Simulation summary

Within r²SCAN+rVV10, BaBi2S4 (barium bismuth sulfide) in P-6 is found to have a mean Bader basin volume V_Bader of Ba of 26.1 Å3, a mean Bader basin volume V_Bader of Bi of 22.5 Å3 and a mean Bader basin volume V_Bader of S of 29.3 Å3.
Within r²SCAN, LuNa3Si2O7 in P6_3/m is found to have a mean Bader basin volume V_Bader of Na of 9.1 Å3, a mean Bader basin volume V_Bader of Lu of 12.2 Å3, a mean Bader basin volume V_Bader of Si of 2.8 Å3 and a mean Bader basin volume V_Bader of O of 17.8 Å3.
PbC12N4H10Br2 in P-1 was studied in r²SCAN+rVV10, where its mean Bader basin volume V_Bader of Pb equals 24.4 Å3, its mean Bader basin volume V_Bader of C equals 10.5 Å3, its mean Bader basin volume V_Bader of N equals 15.6 Å3, its mean Bader basin volume V_Bader of H equals 6.7 Å3 and its mean Bader basin volume V_Bader of Br equals 40.1 Å3.
Within r²SCAN, intermetallic Fe3Pt in Fm-3m is found to have a mean Bader basin volume V_Bader of Fe of 10.9 Å3 and a mean Bader basin volume V_Bader of Pt of 19.3 Å3.
Ba2Pt3AuZn4 in P-4m2 was studied in r²SCAN, where its mean Bader basin volume V_Bader of Ba equals 24.4 Å3, its mean Bader basin volume V_Bader of Pt equals 26.9 Å3, its mean Bader basin volume V_Bader of Au equals 23.9 Å3 and its mean Bader basin volume V_Bader of Zn equals 14.6 Å3.
Within r²SCAN, Dy3WO9B in P6_3 is found to have a mean Bader basin volume V_Bader of Dy of 13.1 Å3, a mean Bader basin volume V_Bader of W of 8.8 Å3, a mean Bader basin volume V_Bader of B of 1.4 Å3 and a mean Bader basin volume V_Bader of O of 12.8 Å3.
Ca3EuZr4O12 (calcium europium zirconium oxide) in Pm was studied in r²SCAN, where its mean Bader basin volume V_Bader of Ca equals 11.9 Å3, its mean Bader basin volume V_Bader of Eu equals 16.8 Å3, its mean Bader basin volume V_Bader of Zr equals 10.0 Å3 and its mean Bader basin volume V_Bader of O equals 14.1 Å3.
Within r²SCAN+rVV10, C10H10Cl4N4Zn in C2/c is found to have a mean Bader basin volume V_Bader of Zn of 11.4 Å3, a mean Bader basin volume V_Bader of C of 9.6 Å3, a mean Bader basin volume V_Bader of N of 15.4 Å3, a mean Bader basin volume V_Bader of H of 5.2 Å3 and a mean Bader basin volume V_Bader of Cl of 30.4 Å3.
URbBS4 in P2_1/m was studied in r²SCAN, where its mean Bader basin volume V_Bader of Rb equals 28.3 Å3, its mean Bader basin volume V_Bader of U equals 19.3 Å3, its mean Bader basin volume V_Bader of B equals 3.8 Å3 and its mean Bader basin volume V_Bader of S equals 28.2 Å3.
KPaBr5 (potassium protactinium bromide) in C2/c was studied in r²SCAN+rVV10, where its mean Bader basin volume V_Bader of K equals 23.5 Å3, its mean Bader basin volume V_Bader of Pa equals 20.9 Å3 and its mean Bader basin volume V_Bader of Br equals 41.5 Å3.
CsNaHg2F8 (cesium sodium mercury fluoride) in P-1 was studied in r²SCAN, where its mean Bader basin volume V_Bader of Cs equals 35.9 Å3, its mean Bader basin volume V_Bader of Na equals 8.4 Å3, its mean Bader basin volume V_Bader of Hg equals 17.4 Å3 and its mean Bader basin volume V_Bader of F equals 15.7 Å3.
CrVGeC in P-3m1 was studied in r²SCAN, where its mean Bader basin volume V_Bader of V equals 9.0 Å3, its mean Bader basin volume V_Bader of Cr equals 9.3 Å3, its mean Bader basin volume V_Bader of Ge equals 18.6 Å3 and its mean Bader basin volume V_Bader of C equals 10.6 Å3.